DFT results

Task: estimate the DD-RSH-CAM + a hydrogenic model with r2SCAN's band mass result for As on Sn's site in rutile SnO2 (P42/mnm) (remark: the host's gap may be too wide; this method missed its lab check).
Answer: (+/0) CTL above the VBM 4.12 eV and donor ionization energy (+/0) 0.03 eV

Q: What does CCSD(T)//ωB97X-D3(BJ) give for the vapor-phase ligand metathesis of B(CH₃)₃ with Zn(C₂H₅)₂ giving B(CH₂CH₃)(CH₃)₂ and Zn(C₂H₅)(CH₃) (remark: not checked against measurements)?
A: The ΔH of reaction at 298 K is -11.2 kJ mol⁻¹.

Q: What does HSE06 (relaxed in HSE06) give for interstitial O in amorphous In-Zn oxide (In:Zn = 1:2) (at a site where it rests at charge 0 as a peroxide ion, with O bonded to Zn at 1.99 Å, In at 2.13 Å, Zn at 2.45 Å, and O bonded to Zn at 2.08 Å, In at 2.30 Å, In at 2.31 Å) (remark: a learned potential made the glass; not checked against measurements, and a related check on crystals missed; the RPA puts such levels lower in energy; one site in one model; includes a lasting rearrangement of the glass)?
A: The (0/2-) CTL below the CBM is 0.80 eV.

Q: What does HSE06 + one-dimensional multiphonon theory give for interstitial Fe (Feᵢ) in α-quartz SiO₂ (spin-polarized, total moment 3 μB at charge state -1 and 2 μB at charge state -2, not the lowest-energy structure but a metastable one at charge state -1) (remark: a real capture probably passes through an excited state; the repulsion is overstated; such values missed their lab check badly, and real capture can be far faster)?
A: The direct non-radiative multiphonon capture cross-section for electrons at room temperature, defect initially in charge state -1 is 3e-19 cm², the direct non-radiative multiphonon capture cross-section for electrons at 150 K, defect initially in charge state -1 is 1.5e-20 cm², the direct non-radiative multiphonon capture cross-section for electrons at 450 K, defect initially in charge state -1 is 1.1e-18 cm², the electron trapping coefficient at room temperature via direct multiphonon emission, trap charge state -1 prior to capture is 5e-12 cm³/s and the apparent activation energy for thermally activated electron capture, from σn(T) near 300 K, capture at charge -1 is 0.09 eV.

Task: estimate the a collision-limit estimate on CCSD(T)//PBE0-D3(BJ) result for the gas-phase reaction SeMe(tBu) → SeMe + tBu (remark: not checked against measurements).
Answer: upper-bound log10 k(p→∞) at 200 °C, with k in s⁻¹ -8.4, upper-bound log10 k(p→∞) at 300 °C, with k in s⁻¹ -3.6 and upper-bound log10 k(p→∞) at 400 °C, with k in s⁻¹ -0.2

Q: What does r2SCAN ΔSCF give for an N atom (bonded to 5 Ta at 2.07 to 2.34 Å; 2.3 Å from the defect's centre; 4.0 Å into the electrode from the electrode's outer plane) at interstitial O (3.3 Å into the electrode from the electrode's outer plane) in a stack of metal-insulator-metal stack (amorphous Al₂O₃, TaN(001) electrodes, O excess of 4.8 atoms/nm²) (remark: atoms' shifts narrowly missed their lab check; one small model of the interface; the stack has a lower, rebuilt form; includes a wider rearrangement of the stack)?
A: The N 1s core-level shift relative to the same atom in the defect-free structure is -1.09 eV.

Q: What does RPBE ΔSCF on r2SCAN+rVV10 geometries give for an N atom (in NH2; bonded to 2 H, and to 2 Rh of the surface; one of 2 alike) of the adsorbed product of the step N2H4 → NH2* + NH2* (N2H4 dissociates at its N-N bond) on clean (111) surface of rhodium (adsorption density 1.01 nm⁻²) (remark: the product may have lower forms)?
A: The BE(N 1s) relative to the Fermi edge with single-line experimental calibration is 398.11 eV.

Q: What does HISS give for Zn on Ga's site in wurtzite GaN (P63mc) (net spin 1 μB at charge 0 and 0 μB at charge -1) (remark: this method missed its lab check)?
A: The acceptor ionization energy (0/-) is 0.65 eV and the (0/-) CTL below the CBM is 3.41 eV.
When GaN (P63mc) is measured, the defect level above the valence band is 0.65 eV (for Zn, acceptor, one of several Zn levels) and the defect level above the valence band is 1.02 eV (for Zn, acceptor, one of several Zn levels).

Q: What does DD-PBE0 on HSE06 geometries give for a B vacancy defect (Vac_{B}) in h-BN (P6₃/mmc) (at the measured lattice, charge -1, spin 1, about D3h symmetry, nucleus: B with 3 N at 1.40 to 1.47 Å, 1.4 Å from the atom with the most spin, mean of 6 alike)?
A: The isotropic ¹¹B hyperfine coupling constant is -0.35 MHz, the b(¹¹B) (A∥ = a + 2b) is 2.80 MHz, the nuclear quadrupole coupling constant of ¹¹B is 3.54 MHz and the atomic spin population (Voronoi partitioning) is 0.004 electrons.

Task: estimate the harmonic transition-state theory on RPBE//rev-vdW-DF2 result for the reaction Al(iPr-amd)(C2H5)2* → Al(iPr-amd)(C2H5)* + C2H5* on Al/Co-terminated CoAl(110) (iPr-amd: N,N'-diisopropylacetamidinate) (remark: the saddle has no imaginary mode on a rigid slab).
Answer: 300 °C reverse rate constant per site at unit coverages, log10(k/s⁻¹) -3.8 and log₁₀ of the surface reaction probability per collision from the gas phase at 300 °C -25.3

Task: estimate the r2SCAN result for an In atom (bonded to 6 O; to 5 O without the defect; 2.64 Å from the defect) at interstitial H (charge -1; as a hydroxyl; nearest metals Ga at 2.4 Å, In at 2.6 Å, In at 2.6 Å, In at 2.6 Å and In at 2.9 Å) in amorphous oxide with a metal composition of In:Ga:Zn = 2:2:1 (remark: not checked against measurements; a learned potential made the glass; it may ionize in a larger cell; metals trap two of the electrons, and in HSE06 such forms are almost never as stable as charge +1; without the cell's charged background, about 0.2 eV higher per unit of positive charge; with the core hole its sign may differ).
Answer: ΔEB(In 1s, initial state) with respect to the pristine-film In average -0.22 eV and defect-induced initial-state shift in the In 1s binding energy of the same atom -0.56 eV

Q: What does scalar-relativistic r2SCAN give for an isolated pair of neutral Ar and Br atoms (lowest electronic state found)?
A: The energy gap between the two lowest electronic configurations found at 3 Å is 0.25 eV.